When Hf4NbZn5 (P4/mmm) is calculated with HSE (remark: doubtful: it includes the strain energy of another functional's geometry), the E_form is -0.13 eV/atom.

We ran PET-MAD-S 1.6 (machine-learned potential) on HfTa3V8 (P3m1) and found that its E_form is -0.07 eV/atom.

We ran SevenNet-l3i5 (machine-learned potential) on Hf3ZrCo4Ni4In4 (P-43m) and found that its E_form is -0.37 eV/atom.

When Y₃InIr₄O₁₄ (R3̄m) is calculated with r²SCAN, the E_form is -2.06 eV/atom.